## the reaction MoF5* + SiH3* → MoF4* + SiH3F* on Si-terminated Mo3Si(110)
harmonic transition-state theory on rev-vdW-DF2 results
remark: this method missed its lab check on barriers
log10 of the forward rate constant in site⁻¹ s⁻¹ at 200 °C and unit coverages: 7.3
log10 of the forward rate constant in site⁻¹ s⁻¹ at 300 °C and unit coverages: 8.2
log10 of the forward rate constant in site⁻¹ s⁻¹ at 400 °C and unit coverages: 8.9

## hexagonal BN, lead-on-boron substitution
DD-RSH-CAM results
nearest-neighbour Pb–N distance, charge state +1: 1.99 Å
off-center displacement of Pb (charge state +1): 1.14 Å
nearest-neighbour Pb–N distance, charge state 0: 2.05 Å
off-center displacement of Pb (charge state 0): 0.97 Å
nearest-neighbour Pb–N distance, charge state -1: 2.12 Å
off-center displacement of Pb (charge state -1): 0.94 Å

## CH3NH adsorbed on Al/Co-terminated CoAl(110)
rev-vdW-DF2 results
closest N(ads)–Al(surf) contact: 1.94 Å
closest N(ads)–Co(surf) contact: 2.02 Å
length of the longest C-H bond within the adsorbed species: 1.11 Å
adsorbate C–N bond length: 1.48 Å
adsorbate N–H bond length: 1.03 Å

## gaseous As(OMe)3, name: trimethoxyarsine
PBE0-D3(BJ)//ωB97X-D3(BJ) results
remark: not checked against measurements
IE_v: 9.38 eV
adiabatic IP: 8.82 eV

## CaPt2Ge2 (P4/nmm), r2SCAN structure
LAK + Boltzmann transport with a constant mean free path results
remark: the same calculation in r2SCAN missed its lab check; the mean Hall coefficient's sign depends on the scattering that is assumed; so anisotropic that a polycrystal's value can lie far from the mean
ordinary R_H (B ∥ a, B → 0, 295 K): 0.801 ×10⁻¹⁰ m³/C
low-field ordinary Hall coeff. (295 K, B ∥ c, n-type negative): 0.426 ×10⁻¹⁰ m³/C
ordinary ⟨R_H⟩ (295 K, B → 0, orientation average): 0.676 ×10⁻¹⁰ m³/C

## Ta (Im-3m, No. 229), tungsten diffusion via vacancies, Ta-site substitutional–vacancy pair, vacancy also on the Ta site
PBEsol on r2SCAN geometries results
remark: not checked against measurements
migration barrier in all three dimensions: 1.52 eV
highest saddle-point energy for solute jumps, relative to the most stable solute–vacancy pair: 1.52 eV
binding energy of the solute–vacancy pair (positive values mean binding): 0.10 eV

## RhAl (Pm-3m, No. 221), substitutional Ga on the Rh sublattice at an anti-phase boundary on (110), R = 1/2[1-11], after in-plane sliding away from the ideal structure
RPBE on r2SCAN geometries results
remark: not checked against measurements
ΔE_seg (site adjacent to the fault plane, nearest position, negative = segregation favored): -1.286 eV

## organosilicate glass (SiCOH) with 25% of its bridges as Si-CH2-Si (Si32C16O48H32 model), reaction Si-O + H2O → Si-OH + H-O of one molecule with one Si-O bond, scission of a representative 1.63 Å bond, with 2 O and 2 C around the attacked silicon and 2 Si subtending 145° at the leaving oxygen
r2SCAN on r2SCAN+rVV10 geometries results
remark: not checked against measurements; the glass is a bond-switching model
ΔE(free molecule + empty glass → pre-reaction complex): -0.39 eV

## elementary step Ru(PF2)* + * → Ru* + PF2* on Ru(0001)
RPBE//rev-vdW-DF2 results
remark: this method puts whole depositions too far uphill
energy change of the surface reaction, each species adsorbed on its own: -0.09 eV

## Mo(NH)Br2(ad) → MoNBr2(ad) + H(ad) on β-Mo2N(001) (Mo/N-terminated)
harmonic transition-state theory on r2SCAN+rVV10//rev-vdW-DF2 results
remark: the same calculation in rev-vdW-DF2 missed its lab check on barriers; a lower path, on which other bonds change too, may exist
200 °C forward rate constant, log10(k/s⁻¹): 1.3
300 °C forward rate constant, log10(k/s⁻¹): 3.5
400 °C forward rate constant, log10(k/s⁻¹): 5.1
log10 of the reverse rate coefficient in s⁻¹ per surface site at 300 °C, for unit coverages of the reacting species: 1.3

## the reaction Rh(CH2CHCH2)(CO)2(g) + 17/2 O3(g) → Rh(s) + 3 CO2(g) + 2 CO(g) + 17/2 O2(g) + 5/2 H2O(g)
optB88-vdW//rev-vdW-DF2 results
remark: this method missed its lab check, putting depositions too far uphill
ΔE_elec of reaction: -28.43 eV
ΔG_rxn (200 °C, each gas at 1 bar): -32.67 eV
ΔG_rxn (300 °C, each gas at 1 bar): -33.58 eV
ΔG_rxn (400 °C, each gas at 1 bar): -34.46 eV

## 4H-SiC (P63mc), interstitial Ru
DFT-r2SCAN results
remark: the spin is unsure; a lower state may be missing
μ_Ru in the PAW sphere at defect charge state q = -1: 0.33 μ_B

## low-density amorphous InGaZnO4 (5.24 g/cm³), O atom (neighbours Zn at 1.86 Å (which has 4 O), Zn at 1.91 Å (4 O), In at 2.11 Å (5 O)), pristine structure from quench run 3, 1 eV line broadening, absolute energy scale set by the measured peak of ZnO
r2SCAN with a full core hole results
remark: such values missed their lab check; a learned potential made the glass
leading-edge position of the O K-edge XAS at σ_abs = 0.25 Mb: 531.61 eV
E_centroid (O K-edge XAS, 528–548 eV): 538.51 eV
O K-edge XAS peak position (1st of 2 peaks): 533.9 eV
hν at the 2nd of 2 O K-edge absorption maxima: 536.5 eV

## reaction AlH2(iPr-amd)* → AlH2* + iPr-amd* on Al/Ni-terminated NiAl(110), iPr-amd: N,N'-diisopropylacetamidinate
optB88-vdW//rev-vdW-DF2 results
remark: the same calculation in rev-vdW-DF2 missed its lab check; a much lower path may exist; further bonds break past the saddle
intrinsic activation energy of the surface step, from the adsorbed reactant: 2.85 eV
transition-state energy relative to the gas-phase reactant: 0.61 eV

## In-Ga-Zn oxide (amorphous, 2:1:2 metal atomic ratio), Ga atom (bonded to 4 O; 3.73 Å from the defect) at an O vacancy holding one H (charge +1; as H on metal; the missing O was bonded to 1 In, 1 Ga and 2 Zn; nearest metals Zn at 2.0 Å, Zn at 2.0 Å, Ga at 2.2 Å, In at 2.9 Å and Zn at 3.1 Å)
DFT-r2SCAN results
remark: not checked against measurements; a learned potential made the glass; includes a lasting rearrangement of the glass; without the cell's charged background, about 0.2 eV higher per unit of positive charge; with the core hole its sign may differ
ΔE_B(Ga 1s, initial state) with respect to the pristine-film Ga average: 0.05 eV
initial-state ΔBE(Ga 1s) vs. the same atom without the defect: -0.07 eV

## dissociative electron attachment to gas-phase InClI yielding I⁻ and InCl
B2GP-PLYP-D3(BJ)//ωB97X-D3(BJ) results
remark: not checked against measurements
thermodynamic energy threshold E_thr at 0 K: -2.07 eV

## ScAg4 (I4/m, No. 87), after r2SCAN structural relaxation
HSE06 + Boltzmann transport with a constant mean free path results
remark: the same calculation in r2SCAN missed its lab check; a component's sign depends on the scattering that is assumed
ordinary R_H (B ∥ a, B → 0, 295 K): 3.28 ×10⁻¹⁰ m³/C
low-field ordinary Hall coeff. (295 K, B ∥ c, n-type negative): 0.872 ×10⁻¹⁰ m³/C
ordinary ⟨R_H⟩ (295 K, B → 0, orientation average): 2.48 ×10⁻¹⁰ m³/C

## reaction Al(C2H5)* → Al* + C2H5* on Al/Sc-terminated Al3Sc(111) precovered with 13.8 Al per nm², lateral cell area: 1.16 nm²
r2SCAN+rVV10//rev-vdW-DF2 results
remark: the same calculation in rev-vdW-DF2 missed its lab check on clean surfaces' barriers; the saddle has no imaginary mode on a rigid slab
intrinsic activation energy of the surface step, from the adsorbed reactant: 0.96 eV
activation barrier for the back reaction starting from separately adsorbed products: 0.59 eV
ΔE_a,app (covered − clean), with gas-phase reference states: 0.05 eV

## the reaction Ru(CH3C(O)CC(CH3)O)(acac)2* → Ru(acac)2* + CH3C(O)CC(CH3)O* on Al-terminated RuAl(100), acac: acetylacetonate
rev-vdW-DF2 results
remark: this method puts whole depositions too far uphill; close to its periodic image, so may depend on the cell's size
energy change of the surface reaction, each species adsorbed on its own: -1.82 eV

## clean Si(001)-(2×1) surface with one Sn substituted just below the reaction site, reaction PH3(g) → PH2* + H* (dissociative adsorption) at the two atoms of one dimer (bare Si and bare Si), lateral cell area of 2.36 nm²
HSE06-D3(BJ)//r2SCAN+rVV10 results
remark: not checked against measurements
reaction energy ΔE, separated reactants → product: -2.37 eV

## the gas-phase reaction AlI → Al + I
PBE0-D3(BJ) results
remark: not checked against measurements
Δ_rH(298 K): 353.6 kJ/mol
ΔS_rxn (298 K, 1 bar): 97 J/(mol K)

## gas-phase reaction Zn(OEt)2 + HF → ZnF(OEt) + EtOH
transition-state theory on PBE0-D3(BJ) results
remark: not checked against measurements; the saddle lies below the separated products; the reactants first form a complex; the barrier from the reactants' complex may be much higher; at the collision or kT/h limit
decadic logarithm of the rate per molecule (s⁻¹) at T = 300 °C with 100 Pa of the co-reactant: 6.9

## the aqueous cleavage of the Zn-O bond of Zn(OH)(H2O)2-OZn(OH)(H2O)2 (a cluster model of an oxide of In, Ga, Zn or Sn, such as IGZO or ITO) by NH3, 3 further explicit waters, etchant at 1 mol/L, a path on which the metal first binds the new group
LC-ωPBE-D3(BJ)/SMD//B3LYP-D4 results
remark: this method missed its lab check; the metal has fewer neighbors than in many solids, so may react far more easily than its film; the metal may hold too few waters; ωB97M-V's barriers on metals are below measured ones; forms with a further bridge, which can be much lower, were left out
Gibbs free energy barrier at 25 °C (largest rise from the reactants or any preceding minimum): 37.9 kJ/mol
log10 of the reaction rate per bond in 1/s from the Eyring equation at 25 °C with 1 M etchant: 6.2

## VN (P-6m2, No. 187), ruthenium diffusion via vacancies, N-site species + V_N pair, chemical-potential range cut off by elemental precipitation or spontaneous vacancies, stability against other compounds not imposed
optB86b-vdW on r2SCAN geometries results
remark: the same calculation in r2SCAN missed its lab check; an upper bound; a lower path may be missing; diffusion in real samples may be far faster
diffusion activation energy at the equilibrium vacancy concentration under V-rich conditions: 3.24 eV
diffusion activation energy at the equilibrium vacancy concentration under N-rich conditions: 5.98 eV

## CuAl2 (I4/mcm, No. 140), solute Zn atoms, element-rich limits at μ_i = μ_i(pure element) or where a vacancy formation energy reaches zero, other compounds neglected
optB86b-vdW on r2SCAN geometries results
remark: the same calculation in r2SCAN missed its lab check
activation energy for Al-vacancy-mediated diffusion at equilibrium under Cu-rich conditions, referenced to the most stable site: 1.65 eV
equilibrium E_a for Al-vacancy-assisted diffusion from the ground-state site, Al-rich: 2.19 eV

## the gas-phase dissociative electron attachment e⁻ + EtCHO → CH2CH2CHO⁻ + H, parent molecule: propanal
r2SCAN-D4//ωB97X-D3(BJ) results
remark: not checked against measurements
thermodynamic energy threshold E_thr at 0 K: 3.43 eV

## gas-phase dissociative electron attachment e⁻ + Si(iPr)F3 → SiF3 + iPr⁻
r2SCAN-D4//ωB97X-D3(BJ) results
remark: not checked against measurements
thermodynamic energy threshold E_thr at 0 K: 4.06 eV

## gaseous Y(nPr)3
PBE0-D3(BJ) results
magnitude of the dipole moment: 0.44 D
energy of the highest-lying occupied molecular orbital: -5.53 eV
theoretical HOMO–LUMO gap: 4.98 eV
zero-point vibrational energy: 718.4 kJ/mol
standard-state entropy at 298 K: 525 J/(mol K)
harmonic wavenumber of the most intense infrared absorption: 2601 cm⁻¹

## wurtzite GaN, phosphorus-on-nitrogen substitution, defect charge q = 0, n_def = 1 × 10^20 cm^-3, T = 300 K, RTA solution
PBEsol (partly with r2SCAN force constants) + T-matrix and Boltzmann transport results
remark: the same calculation in r2SCAN missed its lab check
cut-off frequency below which phonon modes account for 50% of the lattice heat conduction: 2.4 THz
phonon mean free path Λ corresponding to a normalized cumulative thermal conductivity of 50%: 660 nm

## a-Al2O3 with a surface OH coverage of 7.2 per nm², reaction Hf(OtBu)4 → Hf(OtBu)3* + OtBu* (Hf(OtBu)4 = tetrakis(tert-butoxo)hafnium), supercell area 2.22 nm², p_gas = 10 Pa
transition-state theory on HSE06-D3(BJ)//r2SCAN+rVV10 results
remark: r2SCAN+rVV10 missed its lab check on sticking probabilities; includes a surface proton's move; one patch of a glass that a learned potential made; the saddle may be that of another motion; the slab has a lower form; with estimated vibrations
log k (base 10, k in s⁻¹) for the surface reaction from the adsorbed state at 250 °C: 6.1

## TaN (P-6m2, No. 187), silver hopping between interstitial positions
RPBE on r2SCAN geometries results
remark: not checked against measurements; a lower, disordered structure isn't counted
barrier to migration parallel to the (001) plane: 1.69 eV
upper limit on the migration energy for diffusion in all three dimensions: 3.99 eV
formation energy of the highest transition state for Ag migration, referenced to bulk Ag: 15.33 eV
E_int − E_min, with E_int for the true interstitial and E_min for the lowest-energy form, on a host site: 0.59 eV
E_m for the direct interstitial mechanism, solute never residing on a host site: 2.37 eV

## gaseous Hf(EtCp)(NMe2), name: (dimethylamido)(ethylcyclopentadienyl)hafnium
B2GP-PLYP-D3(BJ)//ωB97X-D3(BJ) results
ΔE_elec(triplet − singlet): 0.16 eV